Simulation summary

- Fe3PtP8 (No. 10): r2SCAN total magnetic moment per atom 0.00 Bohr magnetons per atom